DFT results

[r2SCAN] MnFe14Ga in Pm-3m: volume = 12.0 Å³ per atom
[HSE06] Ni2O5S in C2/m, monoclinic: volume = 12.3 Å³ per atom